Computed values

With HSE06 hybrid DFT, we obtain for In3 P2 Sb1 [Imm2, no. 44] a theoretical bandgap energy of 0.68 eV.
With r2SCAN+D3(BJ), we obtain for a neutral vacant P site in Al1 B2 N2 P1 [Cm, no. 8] (cell size N$_{atoms}$ = 36) (remark: doubtful) a cell spin magnetic moment of 0.333 Bohr magnetons and a highest spin moment of any atom of 0.046 Bohr magnetons.
Calculations on the Cu2Sb-type MnAlGe(100) surface (7.7 Å thick layer) with DFT (PBEsol) yield an E$_{surf}$ of 1.68 J m-2.
Calculations on TiMo [Cmmm] with RPBE yield a DOS within ~0.2 eV of E$_{F}$ of 1.227 states/eV per atom and a Fermi-surface average of v$_{F}$ of 4.327 10⁵ m/s.
With WC, we obtain for the Mo(001) surface (6.3 Å thick layer) a DOS within ~0.2 eV of E$_{F}$ of 1.339 states/eV per atom.
With DFT (PBE), we obtain for Cu on the Ge site in NaAlGe (sodium aluminum germanide) [P4/nmm, no. 129] (1 of 8 replaced) an a-axis length of 4.173 Å, a unit-cell parameter c of 7.460 Å, an average distance from the dopant site to its 4 nearest neighbors of 2.467 Å and an atomic volume change ΔΩ/Ω$_{0}$ of -0.651 %.
Calculations on a (11$\bar{2}$0)-oriented surface of Y$_{3}$In$_{2}$N$_{5}$ (yttrium indium nitride) [R$\bar{3}$m, no. 166] (3.4 Å thick layer) with DFT-LDA (remark: doubtful: it includes the strain energy of another functional's geometry) yield an E$_{surf}$ of 1.72 J m-2.
Calculations on neutral antisite Pt on the Si sublattice (6-fold site) in Pt$_{2}$Si$_{3}$ (platinum silicide) [P6$_{3}$/mmc, no. 194] (cell size N$_{atoms}$ = 30) with DFT (PBEsol) yield a DOS within ~0.4 eV of E$_{F}$ of 0.308 states/eV per atom.
Calculations on LiCuIn$_{2}$Te$_{4}$ (lithium copper indium telluride) [I$\bar{4}$, no. 82] with CHGNet 0.3.0 (machine-learned potential) yield a volume of 32.4 Å3/atom.
Calculations on Zn substituting for Al (site 2 of 5) in WCrAl10 [P312] (1 in 30) with r2SCAN meta-GGA yield a substitutional energy of 0.64 eV.
With SCAN, we obtain for the (11-20) surface of alpha-Mg3Bi2 [P-3m1] (9.4 Å film) (remark: doubtful: it includes the strain energy of another functional's geometry) an E$_{surf}$ of 0.53 J m-2.
With r2SCAN meta-GGA, we obtain for the thortveitite-type Mg$_{2}$As$_{2}$O$_{7}$(110) surface (5.1 Å thick layer) an electron affinity (EA) of 3.93 eV.
With DFT (PBE), we obtain for the Ba-Sr-Bi compound BaSrBi [Imm2, no. 44] a K$_{0}$ of 23 GPa.
With DFT (PBEsol), we obtain for the rutile TiO$_{2}$(101) surface [P4$_{2}$/mnm, no. 136] (9.9 Å thick layer) an electron affinity (EA) of 4.60 eV. Experiment gives TiO2 (rutile, P42/mnm) an electron affinity of 3.9 eV (approximate).
Calculations on C substituting for P (next to 2 Al, 1 Ga and 1 P) in Ga2AlP3 [C2/m] (8.33% C) with DFT (PBE) yield a theoretical widest band gap in the vicinity of the Fermi level of 0.476 eV and a theoretical E$_{LUMO}$ − E$_{HOMO}$ of 0.000 eV.
Calculations on a (11$\bar{2}$0)-oriented surface of MgZn$_{3}$O$_{4}$ (magnesium zinc oxide) [R$\bar{3}$m, no. 166] (6.1 Å thick layer) with r2SCAN meta-GGA yield an E$_{vac}$ − E$_{VBM}$ of 5.26 eV.